Simulation summary

## LaCu9Al4 [I4/mcm]
DFT (r2SCAN) results
volume-normalised absorption cross-section of a small spherical particle in water over 400–700 nm: 20 μm²/μm³
volume-normalised absorption cross-section of a small spherical particle in water over 700–1350 nm: 4.6 μm²/μm³

## CaMg6In6 [Immm]
DFT (r2SCAN) results
Ca 3d PDOS at E_F (states/eV/Ca atom): 0.31
In 5s PDOS at E_F (states/eV/In atom): 0.089
In 5p PDOS at E_F (states/eV/In atom): 0.40

## intermetallic BaMgPt [P4/nmm]
DFT (r2SCAN) results
L*: 75
CIE 1976 a* coordinate: 7
CIE b*: 7
chroma in the CIE L*a*b* colour space: 10

## intermetallic Na₂BaCd₂Sn₂ [R-3m], Mössbauer hyperfine parameters of 119Sn
DFT (r2SCAN) results
Sn Mössbauer isomer shift with respect to CaSnO₃ or SnO₂: 1.89 mm/s
Sn quadrupole splitting: 0.52 mm/s
electric field gradient V_zz at Sn: -6.26 ×10²¹ V/m²
η of the EFG at Sn: 0.00

## C19H15FO2 [P-1]
r2SCAN+rVV10 shifted to the HSE06 gap results
n(0): 1.81
ε_inf: 3.29
refractive index at 589 nm: 1.88
zero-frequency electronic birefringence Δn(0): 0.270
birefringence at a wavelength of 589 nm: 0.311
ν_d: 15

## KGaF4 [Cmcm]
DFT (r2SCAN) results
CBM effective mass: 0.59 m₀

## Hf₄C₂AsS [P-6m2]
DFT (r2SCAN) results
formation energy per atom: -1.29 eV atom⁻¹

## intermetallic ZrIn₃ [I4/mmm]
DFT (r2SCAN) results
remark: metallic, and in good metals electrons carry most of the heat
electron thermal conductivity k_e at room temperature (WF law): 52 W m⁻¹ K⁻¹
Pugh's ratio B/G: 1.58
speed of sound (longitudinal): 4.42 km/s
transverse sound velocity: 2.59 km/s
mean sound speed: 2.87 km/s
characteristic Debye temperature Θ: 303 K
κ_L,min: 0.67 W m⁻¹ K⁻¹